First-principles data

AuCu2Zn2 (space group #127) was studied in r2SCAN, where its absorption of a small sphere in water (400 to 700 nm) equals 14 μm²/μm³ and its absorption of a small sphere in water (700 to 1350 nm) equals 4.1 μm²/μm³.

LaRuSn (space group #12) was studied in r2SCAN, where its mean interband ε2 from 800 to 2500 nm equals 26.

Within r2SCAN, CaGaIn (space group #12) is found to have an electrons per atom (filled shells, Ga 4p) of 2.7 and a band centre from the Fermi level (filled shells, Ga 4p) of -2.76 eV.

Within r2SCAN, Cu4Sb4Sr3 (space group #71) is found to have a mean Bader charge (Sr) of 1.36 e, a mean Bader charge (Cu) of -0.08 e and a mean Bader charge (Sb) of -0.94 e.

Cl10PTa (space group #2) was studied in r²SCAN+rVV10, where its hole mass (at 5° from b) equals 2.7 m_e, its hole mass (at 5° from the normal to the bc plane) equals 7.3 m_e and its hole mass (normal to the ab plane) equals 19 m_e.

C10H8CdN6Se2 (space group P21/c) was studied in r²SCAN+rVV10, where its electron density of states mass equals 8.0 m_e, its effective density of conduction states at 300 K equals 5.6e+20 per cm³, its distance to the next conduction band equals 0.00 eV, its hole mass equals 2.6 m_e, its hole density of states mass equals 2.4 m_e and its effective density of valence states at 300 K equals 9.5e+19 per cm³.

IrLa3Zn (space group #69) was studied in r2SCAN, where its mean Bader charge (La) equals 1.04 e, its mean Bader charge (Ir) equals -1.90 e and its mean Bader charge (Zn) equals -1.23 e.

Ca2Cu4Ge4Y (space group #71) was studied in r2SCAN, where its states at the Fermi level per eV per atom of its element (Ca 3d) equals 0.32, its states at the Fermi level per eV per atom of its element (Y 4d) equals 0.55, its states at the Fermi level per eV per atom of its element (Cu 3d) equals 0.18, its states at the Fermi level per eV per atom of its element (Ge 4s) equals 0.020 and its states at the Fermi level per eV per atom of its element (Ge 4p) equals 0.53.